{"compound": "ZnMo2F8", "space_group": "P-1", "method": "r2SCAN+U", "total magnetic moment per atom [Bohr magnetons per atom]": 0.00}
{"compound": "La5Ni2B2N5", "space_group": "I4/mmm", "method": "r2SCAN meta-GGA", "volume per atom [Å³ per atom]": 15.4}